Calculated properties

When Co4Si3 (P21) is calculated with r²SCAN, the D_calc is 7.14 g cm⁻³, the energy above the lowest-energy combination of other phases is 34 meV atom⁻¹, the cohesive energy (E_coh) is 5.08 eV atom⁻¹ and the total DOS at the Fermi energy is 0.28 per eV per atom. We ran r²SCAN on Li2BeO2 (P42/nmc) and found that its magnetic moment per atom is 0.00 μ_B/atom. We ran r²SCAN on Ga2ReN3 (P3) and found that its magnetic moment per atom is 0.00 μ_B/atom. When Nb2VO5 (P1) is calculated with r2SCAN+U, the D_calc is 5.65 g cm⁻³. When Sr2LaO3 (P6_3/mmc) is calculated with r²SCAN, the formation energy from the elements is -2.97 eV atom⁻¹. When La2ScN3 (P6_3/mmc) is calculated with r²SCAN, the theoretical band gap is 0.76 eV. When the (221) surface of Ta24Os5Au3 (C222) is calculated with r²SCAN, the surface energy σ is 3.04 J m-2. We ran r²SCAN on Fe3RhAl4(110) surface (I4/mmm) and found that its surface energy σ is 1.93 J m-2. We ran r2SCAN+U on Fe2O(SO4)2·6H2O (P-1) and found that its incompressibility is 18 GPa. When La3Hf4N3 (P1) is calculated with r²SCAN, the cell volume per atom is 20.3 Å3/atom. We ran the RPA on the bulk modulus (on r2SCAN's orbitals) on HfZr3Re6Zn2 (P3m1) and found that its B0 (RPA) is 218 GPa. We ran HSEsol on AgCuFe2Se4 (I-4) and found that its theoretical band gap is 1.35 eV. We ran r2SCAN+rVV10 on Mn2GeTaSe6 (R-3) and found that its formation energy from the elements is -0.70 eV atom⁻¹. When CuRu2O6 (Pbcn) is calculated with r2SCAN+U, the magnetic moment per atom is 0.00 μ_B/atom. When VSi (P2_1/m) is calculated with r²SCAN, the D_calc is 4.88 g cm⁻³, the cohesive energy (E_coh) is 4.93 eV atom⁻¹ and the total DOS at the Fermi energy is 0.533 per eV per atom. We ran r²SCAN on CaMn4C4(110) surface (I4/m) and found that its vacuum work function is 1.42 eV. When YFeO3 (YFO) (R3m) is calculated with r²SCAN, the highest magnetic moment on any atom is 3.70 Bohr magnetons, the magnetic polarization J is 0.00 T and the energetic preference for ferromagnetism over the lowest-lying alternative ordering is -211 meV per magnetic atom. Experiment gives YFeO3 (orthorhombic perovskite, Pnma) a saturation magnetisation of 0.0106 T (293 K, canted magnetic structure). We ran r²SCAN on SrMgFe2 (Cmcm) and found that its cell volume per atom is 24.4 Å3/atom. When Ni2HfZrS6 (P-3m1) is calculated with r2SCAN+rVV10, the cell volume per atom is 18.6 Å3/atom. When LuScCr4Si4 (C2/m) is calculated with r²SCAN, the formation energy from the elements is -0.50 eV atom⁻¹. When Eu3Hf3Sb4 (R-3m) is calculated with r²SCAN (remark: the magnetic order is undecided), the highest magnetic moment on any atom is 6.80 Bohr magnetons, the magnetic polarization J is 0.33 T, the unsigned degree of spin polarisation at EF is 17 % and the energetic preference for ferromagnetism over the lowest-lying alternative ordering is -8 meV per magnetic atom. When CoSbO3 (Pca21) is calculated with r2SCAN+U+rVV10, the formation energy from the elements is -1.43 eV atom⁻¹. When the (312) surface of Ti2Si (I4/mcm) is calculated with r²SCAN, the surface energy σ is 2.35 J m-2. When Na3FeMo2O9 (R3m) is calculated with r2SCAN+U, the shear modulus is 30 GPa and the Young modulus is 77 GPa.